Simulation summary

Within MS1, an aluminum substitutional on boron in AlB2-type ZrB2 (space group P6/mmm, no. 191) (on 1 of 16 sublattice sites) (remark: doubtful: it includes the strain energy of another functional's geometry) is found to have a substitution energy of 3.29 eV.